Calculated properties

When Ba2Sr2CaTi5O15 in Amm2 is calculated with an independent-particle absorption spectrum (r2SCAN, shifted to HSE06's gap), the calculated height of the onset of absorption above the band gap is 0.60 eV, the birefringence at 589 nm is 0.057 and the refractive index at 589 nm is 2.26.